Simulation summary

crystal	symmetry	theory	remark	result
UH₈C₁₄O₆	C2/m, monoclinic	r²SCAN+rVV10	elastically unstable	C11 19.6 GPa; C12 12.9 GPa; C13 19.6 GPa; C22 215 GPa; C23 32.0 GPa; C33 24.9 GPa
AgBi₂Se₃F	P2₁/m, monoclinic	r2SCAN meta-GGA	-	C44 14.9 GPa; C55 21.5 GPa; C66 12.7 GPa; C15 -0.3 GPa; C25 -5.7 GPa; C35 1.6 GPa
Ti8C4N	R-3m	r2SCAN meta-GGA	-	C11 391 GPa; C12 98.6 GPa; C13 87.6 GPa; C33 332 GPa; C44 96.3 GPa; C14 19.7 GPa
Pt5S4	P21/c	r2SCAN meta-GGA	-	C11 287 GPa; C12 155 GPa; C13 97.3 GPa; C22 209 GPa; C23 124 GPa; C33 237 GPa